Calculated properties

Compound & Space group & System & Method & Remark & Result \\
\hline
TaSi3C4 & Cm, No. 8 & neutral silicon vacancy (site 3 of 3), 24-atom supercell & r2SCAN & - & max. displacement of host atoms 2.849 angstrom \\
YC6 & P63/mmc & - & PBEsol & - & density of states N(E) averaged over approximately E_F ± 0.4 eV 0.219 states/eV per atom \\
rock-salt HfN & - & (110) slab, slab thickness = 4.8 Å & PBE & - & density of states N(E) averaged over approximately E_F ± 0.2 eV 0.664 states/eV per atom \\
HfPt2Se6 & C2/m, No. 12 & free-standing 2D crystal, 2-layer stack & HSE06@PBE & - & ionisation energy 5.57 eV \\
Ti2SiGe & P2/m, No. 10 & neutral germanium vacancy, 24-atom supercell & r2SCAN & - & density of states N(E) averaged over approximately E_F ± 0.4 eV 0.653 states/eV per atom \\
Cd2P2O7 & C2/m, No. 12 & - & PBE & - & calculated energy gap 2.87 eV \\
CrGaS2Br2 & Pmm2, No. 25 & free-standing 2D crystal, 2-layer stack & rev-vdW-DF2 & doubtful & ionisation energy 6.01 eV \\
MnZn & Pm-3m, No. 221 & - & LDA & - & net magnetization 1.36 Bohr magnetons per atom \\
LuSc3Au4Sn4 & P-43m, No. 215 & - & PBE & - & E_form -0.77 eV per atom \\
epsilon-InSe & P-6m2 & Pb substituting for In (site 2 of 2), 1 in 16 & PET-OMat-S+D3(BJ) (machine-learned potential) & - & substitutional energy 1.07 eV \\
TaNb4Ru5 & C2/m & (100) surface, 19.9 Å film & PBEsol & - & surface energy 2.64 J m⁻² \\
TaNb2Ru9 & P4/mmm & neutral Ru vacancy (site 3 of 4), 24-atom cell & PBE & - & density of states N(E) averaged over approximately E_F ± 0.4 eV 1.162 states/eV per atom \\
Hf2Sn2S3Te3Se2 & Pm, No. 6 & - & r²SCAN+D3(BJ) & - & volume 27.5 Å^3/atom \\
InGaSSe & P3m1, No. 156 & neutral indium vacancy (next to 1 In and 3 S), 48-atom supercell, elemental reference states & LDA & doubtful: it includes the strain energy of another functional's geometry & formation energy 2.66 eV \\
Ba3Sr3GaBiO2 & P-4m2, No. 115 & neutral barium vacancy (14-fold site), 30-atom supercell & PBE & - & mean radial displacement of the defect's first coordination shell (positive outward) 0.067 angstrom; max. displacement of host atoms 0.611 angstrom \\
RbAu & Pm-3m, No. 221 & (110) slab, slab thickness = 14.8 Å & vdW-DF-C09 & - & CBM depth below vacuum 2.61 eV \\